Simulation summary

r2SCAN+rVV10 gives a (130)-oriented surface of monoclinic P2Se5 (space group P21/c, monoclinic) a γ_surf of 0.2 J/m^2.
r2SCAN gives a (112)-oriented surface of tetragonal Na2Ga7Ge (space group P-4m2, tetragonal) a γ_surf of 0.6 J/m^2.
r2SCAN gives the (100) surface of TiCoGa5 (space group P4/mmm) (no spin) a γ_surf of 1.1 J/m^2.
r2SCAN+rVV10 gives a (010)-oriented surface of orthorhombic LaSnBi (space group Cmcm, orthorhombic) a γ_surf of 1.0 J/m^2.
r2SCAN gives a (10-13)-oriented surface of hexagonal Mg2Sn3O8 (space group P63mc, hexagonal) (remark: may be polar) a γ_surf of 1.2 J/m^2.
r2SCAN predicts that a (010)-oriented surface of orthorhombic ordered ScIn1.5Al0.5 (space group Cmmm, orthorhombic) has a γ_surf of 0.9 J/m^2.
r2SCAN+rVV10 predicts that the (210) surface of MgZn3O4 (space group Pmn21) has a γ_surf of 1.4 J/m^2.
r2SCAN gives the (110) surface of ReSi (space group P213) a γ_surf of 2.5 J/m^2.
r2SCAN+rVV10 predicts that a (001)-oriented surface of orthorhombic As2S5 (space group Fdd2, orthorhombic) (remark: may be polar) has a γ_surf of 0.3 J/m^2.
r2SCAN+rVV10 gives a (0001)-oriented surface of Ti2NCl2 MXene a γ_surf of 0.2 J/m^2.
r2SCAN predicts that a (0001)-oriented surface of trigonal Ba3MgRe2O9 (space group P-3m1, trigonal) (remark: may be polar) has a γ_surf of 1.4 J/m^2.
r2SCAN+rVV10 gives the (11-3) surface of Hg8In (space group C2/m) a γ_surf of 0.5 J/m^2.
r2SCAN+rVV10 gives a (001)-oriented surface of monoclinic Cu2HgSiTe3S (space group Cm, monoclinic) a γ_surf of 0.4 J/m^2.
r2SCAN gives a (0001)-oriented surface of rhombohedral YAl3Ge3 (space group R-3, rhombohedral) a γ_surf of 0.9 J/m^2.
r2SCAN+rVV10 predicts that a (1-11)-oriented surface of triclinic ordered Ag2Te0.5S2.5 (space group P-1, triclinic) has a γ_surf of 0.4 J/m^2.
r2SCAN+rVV10 gives a (10-3)-oriented surface of monoclinic PbSe3 (space group P21/m, monoclinic) a γ_surf of 0.3 J/m^2.
PBEsol predicts that a (001)-oriented surface of tetragonal Ti5Nb3 (space group P4/mmm, tetragonal) has a γ_surf of 1.8 J/m^2.
LDA gives the (10-2) surface of Y4Mg3Ir2 (space group P2/m) a γ_surf of 1.0 J/m^2.
r2SCAN predicts that a (112)-oriented surface of tetragonal Zr2Zn (space group I4/mmm, tetragonal) has a γ_surf of 1.8 J/m^2.
r2SCAN+rVV10 gives the (1-20) surface of BiZrO4 (space group P-1) a γ_surf of 1.1 J/m^2.
r2SCAN+rVV10 gives a (103)-oriented surface of triclinic CsAs2Te4 (space group P-1, triclinic) a γ_surf of 0.2 J/m^2.
r2SCAN gives a (01-15)-oriented surface of rhombohedral CdInPS (space group R3m, rhombohedral) (remark: may be polar) a γ_surf of 0.8 J/m^2.
r2SCAN gives a (210)-oriented surface of cubic Lu2MgS4 (space group Fd-3m, cubic) a γ_surf of 0.9 J/m^2.
r2SCAN gives a (01-12)-oriented surface of rhombohedral Mn2AlCr3Se8 (space group R-3m, rhombohedral) (remark: may be polar) a γ_surf of 0.7 J/m^2.